Simulation summary

ωB97M-V//ωB97X-D3(BJ) run on conversion of Rh(acac)(CO) to RhH(acac)(NH2)(CO) by vapor-phase oxidative addition of NH3, acac: acetylacetonate finished: Eckart κ(T) for the highest transition state at T = 100 °C = 1.6, Eckart κ(T) for the highest transition state at T = 200 °C = 1.3, Eckart κ(T) for the highest transition state at T = 300 °C = 1.2, Eckart κ(T) for the highest transition state at T = 400 °C = 1.2
ωB97M-V//ωB97X-D3(BJ) run on gas-phase ligand-exchange reaction In(CH3)3 + SiH(CH3)3 → InH(CH3)2 + Si(CH3)4 finished: Eckart κ(T) for the highest transition state at T = 100 °C = 1.1, Eckart κ(T) for the highest transition state at T = 200 °C = 1, Eckart κ(T) for the highest transition state at T = 300 °C = 1, Eckart κ(T) for the highest transition state at T = 400 °C = 1
ωB97M-V//ωB97X-D3(BJ) run on the gas-phase reaction HfI4 + Si(OH)(CH3)(OSiH3)2 → Hf(OSi(CH3)(OSiH3)2)I3 + HI, second reactant: a molecular model of a silanol beside a methyl; surface modeled: a low-k organosilicate (remark: another of the model's groups binds in the highest saddle, which may lie too low) finished: Eckart κ(T) for the highest transition state at T = 100 °C = 1, Eckart κ(T) for the highest transition state at T = 200 °C = 1, Eckart κ(T) for the highest transition state at T = 300 °C = 1, Eckart κ(T) for the highest transition state at T = 400 °C = 1
ωB97M-V//ωB97X-D3(BJ) run on gas-phase reaction Hf(N(CH3)2)3Cp + Si(NH2)4 → Hf(NHSi(NH2)3)(N(CH3)2)2Cp + HN(CH3)2, second reactant: a molecular model of an amino group; surface modeled: silicon nitride (remark: another of the model's groups binds in the highest saddle, which may lie too low) finished: Eckart κ(T) for the highest transition state at T = 100 °C = 1.1, Eckart κ(T) for the highest transition state at T = 200 °C = 1, Eckart κ(T) for the highest transition state at T = 300 °C = 1, Eckart κ(T) for the highest transition state at T = 400 °C = 1
ωB97M-V//ωB97X-D3(BJ) run on the gas-phase oxygen transfer RhCl(PF3) + N2O → RhOCl(PF3) + N2 finished: Eckart κ(T) for the highest transition state at T = 100 °C = 1.3, Eckart κ(T) for the highest transition state at T = 200 °C = 1.1, Eckart κ(T) for the highest transition state at T = 300 °C = 1.1, Eckart κ(T) for the highest transition state at T = 400 °C = 1.1
ωB97M-V//ωB97X-D3(BJ) run on the gas-phase reaction Si(CH3)3(OCH3) + cyclo[NHSiH2NHSiH2] → Si(CH3)3(NHSiH2NHSiH2OCH3), second reactant: a molecular model of a silazane ring of two Si; surface modeled: silicon nitride finished: Eckart κ(T) for the highest transition state at T = 100 °C = 1, Eckart κ(T) for the highest transition state at T = 200 °C = 1, Eckart κ(T) for the highest transition state at T = 300 °C = 1, Eckart κ(T) for the highest transition state at T = 400 °C = 1
ωB97M-V//ωB97X-D3(BJ) run on protonolysis reaction TiI4(g) + HCOOH(g) → Ti(HCOO)I3(g) + HI(g) finished: Eckart κ(T) for the highest transition state at T = 100 °C = 1, Eckart κ(T) for the highest transition state at T = 200 °C = 1, Eckart κ(T) for the highest transition state at T = 300 °C = 1, Eckart κ(T) for the highest transition state at T = 400 °C = 1
ωB97M-V//ωB97X-D3(BJ) run on gas-phase abstraction Ru(CH2CHCHCH2)(PhEt) + OH → Ru(cyclo[C(CH2CH2)CHCHCHCHCH])(CH2CHCHCH2) + H2O, PhEt: ethylbenzene finished: Eckart κ(T) for the highest transition state at T = 100 °C = 1, Eckart κ(T) for the highest transition state at T = 200 °C = 1, Eckart κ(T) for the highest transition state at T = 300 °C = 1, Eckart κ(T) for the highest transition state at T = 400 °C = 1
ωB97M-V//ωB97X-D3(BJ) run on gas-phase reaction SiCl(CH3)3 + SiH3OH → Si(CH3)3(OSiH3) + HCl, second reactant: a molecular model of a lone silanol, in its smallest model; surface modeled: silica finished: Eckart κ(T) for the highest transition state at T = 100 °C = 1, Eckart κ(T) for the highest transition state at T = 200 °C = 1, Eckart κ(T) for the highest transition state at T = 300 °C = 1, Eckart κ(T) for the highest transition state at T = 400 °C = 1
ωB97M-V//ωB97X-D3(BJ) run on the gas-phase protolysis NbCl5 + (CH3)3CNH2 → Nb((CH3)3CNH)Cl4 + HCl finished: Eckart κ(T) for the highest transition state at T = 100 °C = 1.2, Eckart κ(T) for the highest transition state at T = 200 °C = 1.1, Eckart κ(T) for the highest transition state at T = 300 °C = 1.1, Eckart κ(T) for the highest transition state at T = 400 °C = 1
ωB97M-V//ωB97X-D3(BJ) run on gas-phase reaction HCl + Si(OH)(OSiH3)3 → H2O + SiCl(OSiH3)3, second reactant: a molecular model of a lone silanol; surface modeled: silica finished: Eckart κ(T) for the highest transition state at T = 100 °C = 1, Eckart κ(T) for the highest transition state at T = 200 °C = 1, Eckart κ(T) for the highest transition state at T = 300 °C = 1, Eckart κ(T) for the highest transition state at T = 400 °C = 1
ωB97M-V//ωB97X-D3(BJ) run on the gas-phase ligand exchange Ga(CH3)3 + SiCl4 → Ga(CH3)2Cl + SiCl3CH3 finished: Eckart κ(T) for the highest transition state at T = 100 °C = 1, Eckart κ(T) for the highest transition state at T = 200 °C = 1, Eckart κ(T) for the highest transition state at T = 300 °C = 1, Eckart κ(T) for the highest transition state at T = 400 °C = 1